Calculated properties

Formula; Symmetry; Functional; Result
Hg2Cd3Se4Te; No. 44; r2SCAN meta-GGA; maximum distance from Cd to its first-shell neighbors 2.809 Å
NbMo; No. 221; GW (G₀W₀@PBEsol); "density of states N(E) averaged over approximately EF ± 0.2 eV 0.578 states/eV per atom; average Fermi velocity 8.308 10⁵ m/s"